1. K2Ti2F4Br3Cl (space group I4mm): SevenNet-0 (machine-learned potential) energy of formation -2.44 eV per atom
2. SrAg2GaSn (space group Imm2): DFT (r2SCAN) energy of formation -0.35 eV per atom
3. NaLi2Au3C6 (space group R32): SevenNet-l3i5+D3(BJ) (machine-learned potential) energy of formation 0.29 eV per atom
4. Ba2IrCu (space group R3m): optPBE-vdW energy of formation -0.24 eV per atom